Simulation summary

hydroxylated α-Al₂O₃(0001) with 15.3 bridging OH per nm², reaction O-H* + (O)2Ta(NMe2)3* → (O)3Ta(NMe2)2* + HNMe2 (later ligand exchange; following O-H* + Ta(NMe2)5 → O-Ta(NMe2)4* + HNMe2 and then O-H* + O-Ta(NMe2)4* → (O)2Ta(NMe2)3* + HNMe2; the grafted Ta is bonded to two O and one OH of the surface), calculated in a cell of 1.37 square nanometers
functional: r2SCAN+rVV10
energy of the slab's highest occupied state with respect to vacuum prior to reaction: -4.57 eV
energy of the slab's lowest unoccupied state relative to the vacuum level before reaction: -1.33 eV
μ_z(TS) − μ_z(initial surface) per cell with z pointing out of the surface: 0.28 e Å

amorphous Si3N4 with 4.3 NH2 and 4.3 NH per nm², etch step (*N)2(*NH)Si(NH2) + HF(g) + H2O(g) → (*N)2(*NH)SiF + H2O(g) + NH3(g) (HF replacing NH2, with H2O as the proton's relay), at the Si that starts bonded to N at 1.71, N at 1.71, N at 1.81 and N at 1.85 Å, whose 1.71 Å bond breaks, 1.16 nm² cell
functional: r2SCAN+rVV10
remark: its edge-sharing tetrahedra may be unusually reactive; one patch of a glass that a learned potential made; one site of one small amorphous model; the surface is metastable, as it has a lower form
vacuum-referenced energy of the slab's highest occupied state after reaction and desorption of any volatile product: -4.74 eV
slab LUMO energy vs. vacuum after reaction, with any gas-phase product removed: -0.88 eV
change in supercell dipole along the outward surface normal, from the pre-reaction surface to the post-reaction surface free of gaseous products: -0.15 e Å

amorphous SiO₂ with a surface F coverage of 4.1 nm⁻², etch step (*O)3SiF + HCl(g) → (*O)2SiClF + *OH (HCl breaking the Si-O back bond), at the Si atom initially bonded to one F (1.56 Å) and three O (1.61, 1.62, 1.64 Å), 1.64 Å bond cleaved, 1.45 nm² surface cell
functional: r2SCAN+rVV10
remark: one edge is a state of the slab's back; one patch of a glass that a learned potential made; one site of one small amorphous model; the surface is metastable, as it has a lower form
energy of the highest occupied state of the initial slab, referenced to vacuum: -8.84 eV
slab LUMO energy vs. vacuum before the reaction step: -2.35 eV

Si0.5Ge0.5(100)-(2×1), with one F on each dimer atom, etch step (*Ge)(*Si)(*SiF)GeF + HF(g) → (*Ge)(*SiF)GeF2 + *SiH (HF breaking the Ge-Si back bond), at the Ge that starts bonded to F at 1.75, Si at 2.40, Si at 2.47 and Ge at 2.44 Å, whose 2.40 Å bond breaks, 1.22 nm² cell
functional: r2SCAN+rVV10
remark: its k-points omit Γ, so the gap may be too wide; one random arrangement of the alloy
energy of the highest occupied state of the initial slab, referenced to vacuum: -7.05 eV
slab LUMO energy vs. vacuum before the reaction step: -5.64 eV

(101̄0)-oriented AlN functionalized with a single NH₂ at every surface Al site and a single H at every surface N site, reaction N-H* + N-Ti(NH2)3* → (N)2Ti(NH2)2* + NH3 (condensation; following N-H* + TiCl4 → N-TiCl3* + HCl and then N-TiCl3* + NH3 → N-TiCl2(NH2)* + HCl and then N-TiCl2(NH2)* + NH3 → N-TiCl(NH2)2* + HCl and then N-TiCl(NH2)2* + NH3 → N-Ti(NH2)3* + HCl; the grafted Ti is bonded to one NH and one NH2 of the surface), calculated in a cell of 0.93 square nanometers
functional: r2SCAN+rVV10
vacuum-referenced highest occupied level of the reacted slab once any volatile product has desorbed: -4.44 eV
E_LUMO of the reacted slab vs. vacuum (any gas-phase product removed): -1.77 eV
Δμ_⊥ per cell after the step vs. the surface before it (positive outward, any gas product removed): 0.56 e Å

Si(100)-2×1 surface with one OH and one H per dimer and all OH groups aligned on one side of the row, reaction O-H* + O-Ta(NMe2)4* → (O)2Ta(NMe2)3* + HNMe2 (later ligand exchange; following O-H* + Ta(NMe2)5 → O-Ta(NMe2)4* + HNMe2; the grafted Ta is bonded to one O of the surface), calculated in a cell of 1.18 square nanometers
functional: r2SCAN+rVV10
remark: its k-points omit Γ, so the gap may be too wide
energy of the slab's highest occupied state with respect to vacuum prior to reaction: -4.17 eV
energy of the slab's lowest unoccupied state relative to the vacuum level before reaction: -2.62 eV

amorphous Si2N2O with 1.7 NH2, 3.4 OH and 3.4 NH per nm², etch step (*N)(*O)2Si(NH2) + HF(g) → (*N)(*O)SiF(NH2) + *OH (HF breaking the Si-O back bond, with a neighbouring group of the surface as the proton's relay), at the Si that starts bonded to O at 1.63, O at 1.64, N at 1.71 and N at 1.72 Å, whose 1.63 Å bond breaks, 1.18 nm² cell
functional: r2SCAN+rVV10
remark: one patch of a glass that a learned potential made; one site of one small amorphous model; the surface is metastable, as it has a lower form
energy of the highest occupied state of the initial slab, referenced to vacuum: -5.58 eV
slab LUMO energy vs. vacuum before the reaction step: -1.14 eV

4H-SiC(0001̄) with a single hydrogen atom chemisorbed on each first-layer C atom, etch step (*Si)CH3 + *Si-H → *Si-*Si + CH4(g) (CH4 leaving, with a neighbour's H; once the site has reacted with 2 H2), computational cell spanning 0.98 nm² in the surface plane
functional: r2SCAN+rVV10
remark: may include the relief of strain in an etched pit; on the hexagonally stacked one of this polytype's two terraces; other bonds change too
vacuum-referenced energy of the slab's highest occupied state after reaction and desorption of any volatile product: -3.80 eV
slab LUMO energy vs. vacuum after reaction, with any gas-phase product removed: -1.32 eV
change in supercell dipole along the outward surface normal, from the pre-reaction surface to the post-reaction surface free of gaseous products: 0.07 e Å

Ge(111), with one H on each top Ge atom, etch step (*Ge)Ge(OH)3 + HF(g) → *GeH + GeF(OH)3(g) (HF breaking the last Ge-Ge back bond; once the site has reacted with 2 H2O), 1.25 nm² cell
functional: r2SCAN+rVV10
remark: its k-points omit Γ, so the gap may be too wide; may include the relief of strain in an etched pit
vacuum-referenced energy of the slab's highest occupied state after reaction and desorption of any volatile product: -4.71 eV
slab LUMO energy vs. vacuum after reaction, with any gas-phase product removed: -3.15 eV